At the DFT (r2SCAN) level, Ge1 Sb1 V1 [P4/nmm, #129] shows a net spin moment of 0.0 μ_B/atom. According to vdW-DF-cx, KInBr2 [Pmmn] has a net spin moment of 0.0 μ_B/atom. At the DFT (r2SCAN) level, Na1 O6 Sb1 Te1 [P312, #149] shows a net spin moment of 0.0 μ_B/atom. At the r²SCAN+D4 level, Bi1 Cl2 O2 Y1 [P2_1/m, #11] shows a net spin moment of 0.0 μ_B/atom. According to r²SCAN+rVV10, copper thiogallate [P2_1/m, #11] has a net spin moment of 0.0 μ_B/atom. At the r²SCAN+rVV10 level, dicesium cerium hexachloride [Fm-3m, #225] shows a net spin moment of 0.0 μ_B/atom. According to DFT (PBE), Hg1 Pt2 Zn1 [P4/mmm, #123] has a net spin moment of 0.0 μ_B/atom. At the DFT (PBE) level, Cu4 Y1 Zn1 [P-6m2, #187] shows a net spin moment of 0.0 μ_B/atom. At the DFT (r2SCAN) level, Ga2 Ge1 S1 [I-42d, #122] shows a net spin moment of 0.0 μ_B/atom. At the DFT (PBEsol) level, LiAuSb [F-43m] shows a net spin moment of 0.0 μ_B/atom. At the DFT (r2SCAN) level, Ba1 Ge1 N2 [I-42d, #122] shows a net spin moment of 0.0 μ_B/atom. According to r²SCAN+rVV10, Rb2AgBiCl6 [Fm-3m] has a net spin moment of 0.0 μ_B/atom.